Simulation summary

[GGA-PBE] rhombohedral Al2 In1 O6 Sc1 (No. 146): energy of mixing from ScAlO3 and InAlO3 in the R32 structure = 0.054 meV/atom